According to r2SCAN, a neutral Sn interstitial (Sn$_{i}$) in SnGe$_{2}$Si$_{3}$N$_{8}$ [Pm] (42-atom cell, μ$_{i}$ = μ$_{i}$(pure element)) has a formation energy of 4.35 eV.